monoclinic hafnium trisulfide (001)/rhombohedral GST124(0001) junction / r²SCAN+rVV10 with HSE06 band edges (remark: this method missed its lab check) / conduction band lineup (HfS₃ measured from GeSb₂Te₄) -0.27 eV
Fm-3m PbSe(110) on R-3m CaCN2(01-12) / r²SCAN+rVV10 with HSE06 band edges (remark: this method missed its lab check) / conduction band lineup (PbSe measured from CaCN₂) -3.43 eV
P42/nmc HfO2(101) on R-3m TlBiS2(0001) / r²SCAN+rVV10 with HSE06 band edges (remark: this method missed its lab check) / conduction band lineup (HfO₂ measured from TlBiS₂) 2.30 eV
cubic lead selenide (100)/β-Zr₂N₂S(0001) junction / r²SCAN+rVV10 with HSE06 band edges (remark: this method missed its lab check) / conduction band lineup (PbSe measured from Zr₂N₂S) -0.48 eV
Fm-3m PbS(100) on Pm-3m SrTiO3(100) / r²SCAN+rVV10 with HSE06 band edges (remark: this method missed its lab check) / conduction band lineup (PbS measured from SrTiO₃) -0.56 eV
eulytite-type bismuth germanate (110)/γ-Sr₂GeSe₄(100) junction / r²SCAN+rVV10 with HSE06 band edges (remark: this method missed its lab check) / conduction band lineup (Bi₄Ge₃O₁₂ measured from Sr₂GeSe₄) 0.81 eV
orthorhombic palladium tetrafluoride (110)/tetragonal thallium indium diselenide (110) junction / r²SCAN+rVV10 with HSE06 band edges (remark: this method missed its lab check) / conduction band lineup (PdF₄ measured from TlInSe₂) -0.14 eV
R-3m GeSb2Te4(0001) on P42/nmc HfO2(101) / r²SCAN+rVV10 with HSE06 band edges (remark: this method missed its lab check) / conduction band lineup (GeSb₂Te₄ measured from HfO₂) -2.46 eV
cubic germanium(110)/cubic gallium phosphide (110) junction / DFT-HSE06 (remark: this method missed its lab check) / conduction band lineup (Ge measured from GaP) -0.42 eV [lab value: the interface of Ge with GaP: conduction band offset = 0.77 eV (in size, (110) face, amorphous Ge on GaP(110), photoemission)]
tetragonal Rb₂CaH₄(001)/tetragonal calcium peroxide (001) junction / r²SCAN+rVV10 with HSE06 band edges (remark: this method missed its lab check) / conduction band lineup (Rb₂CaH₄ measured from CaO₂) 0.10 eV
orthorhombic thallium iodide (001)/cubic aluminum phosphide (110) junction / r²SCAN+rVV10 with HSE06 band edges (remark: this method missed its lab check) / conduction band lineup (TlI measured from AlP) -0.40 eV
Pnma GeS(100) on Pnma BiF3(100) / r²SCAN+rVV10 with HSE06 band edges (remark: this method missed its lab check) / conduction band lineup (GeS measured from BiF₃) -0.72 eV
tetragonal bismuth oxytelluride (112)/tetragonal barium molybdate (101) junction / r²SCAN+rVV10 with HSE06 band edges / conduction band lineup (Bi₂O₂Te measured from BaMoO₄) -2.19 eV
Pnma BiF3(100) on Pnma GaO2H(100) / r²SCAN+rVV10 with HSE06 band edges (remark: this method missed its lab check) / conduction band lineup (BiF₃ measured from GaO₂H) -0.50 eV
tetragonal scandium vanadate (110)/cubic lead sulfide (100) junction / r²SCAN+rVV10 with HSE06 band edges (remark: this method missed its lab check) / conduction band lineup (ScVO₄ measured from PbS) -0.11 eV
orthorhombic silicon diselenide (110)/orthorhombic cesium lead bromide (010) junction / r²SCAN+rVV10 with HSE06 band edges (remark: this method missed its lab check) / conduction band lineup (SiSe₂ measured from CsPbBr₃) 0.48 eV